At the ωB97X-D3(BJ) level, gaseous Co(PF3)3⁺ (triplet, cation of: tris(trifluorophosphine)cobalt) shows a distance from central Co to ligand P of 2.264 Å, a smallest P–Co–P bond angle of 101 ° and a largest P–Co–P bond angle of 102 °.